hydrogenated amorphous silicon carbonitride (a-SiCN:H, 39 at.% H, Si36N22C28H54 cell), reaction Si-N + HCl → Si-Cl + H-N of one molecule with one Si-N bond, at one 1.77 Å bond picked for a low transition state, with the attacked Si bonded to 2 N and 2 C, and the leaving N to 1 H and 2 Si at angles of 116° and 118° to the bond, in the product by r2SCAN+rVV10 (remark: the glass is a bond-switching model; the molecule falls apart with no barrier; the attacked bond doesn't fully break) => Si(attacked)–N(leaving) distance 2.08 Å, Si···Cl separation of the attacked centre and the guest molecule's Cl 2.26 Å, distance between the Cl of the molecule and the transferred H 2.51 Å, distance between the leaving-group nitrogen and the transferring hydrogen 1.03 Å